BEEF-vdW run on FeCoAl2 (space group Fm-3m) finished: lowest ω_opt(Γ) (< 0 if imaginary) = 241.3 cm^-1
DFT (r2SCAN) run on CuAgGeS2Te (space group Cm), (010) biaxial strain, ε = -1.5% finished: lowest ω_opt(Γ) (< 0 if imaginary) = 39.84 cm^-1
DFT (PBEsol) run on β-TeO3, uniaxially strained by -1.5% along [0001] finished: lowest ω_opt(Γ) (< 0 if imaginary) = 201.0 cm^-1, lattice thermal conductivity at room temperature, averaged over x, y and z = 48.78 W/m·K, κ_L (⊥ c, 300 K) = 42.19 W/m·K, lattice thermal conductivity parallel to c (300 K) = 61.95 W/m·K, directionally averaged lattice thermal conductivity at room temperature without isotope scattering = 50.44 W/m·K
PET-OMat-S (machine-learned potential) run on ThSi2-type YSi2, uniaxially strained by -1.5% along [100] finished: lowest ω_opt(Γ) (< 0 if imaginary) = 91.12 cm^-1